First-principles data

According to GGA-PBEsol, Sc2NiPd (P4/mmm) (1 + 1 superlattice) has a heat of formation of -0.69 eV atom⁻¹. At the r²SCAN level, LiBSe2 (I-42d) shows a calculated VBM–CBM gap of 2.40 eV. At the GGA-PBEsol level, half-Heusler YbPtSb shows an average volume per atom of 23.1 Å³/atom. According to GGA-PBEsol, Li4ReWS6 (R32) (2/2 superlattice) has a heat of formation of -0.83 eV atom⁻¹. At the r²SCAN level, barium hydride iodide (P4/nmm) shows a heat of formation of -1.53 eV atom⁻¹. According to GGA-PBEsol, ZrSnS2TeSe (Pc) (2/2 superlattice) has a mean Se–neighbor distance (3 nearest neighbors) of 2.718 Å and a mean Te–neighbor distance (3 nearest neighbors) of 2.945 Å. At the PET-MAD-S 1.6+D3(BJ) (machine-learned potential) level, MgSnSbAs (Cc) shows a heat of formation of -0.28 eV atom⁻¹. According to r²SCAN+D3(BJ), SrCaVO3 (P2/c) (2/2 superlattice) (remark: not the ground state) has a magnetization M of 0.50 Bohr magnetons per atom. According to MACE-MPA-0 (machine-learned potential), K2BiSbS2Te2 (P2_1/m) (2/2 superlattice) has an incompressibility of 23 GPa. According to HSE12s, LaYIr2AlGa2 (Cm) (2/2 superlattice) has a near-Fermi-level density of states (DOS, window half-width ≈ 0.4 eV) of 0.406 states/eV per atom. According to PET-OMAD-S (machine-learned potential), HfNb2N (P4/nmm) has an incompressibility of 181 GPa. At the GGA-PBEsol level, Sr4AgAuO4F2 (C2/m) shows a calculated VBM–CBM gap of 2.51 eV.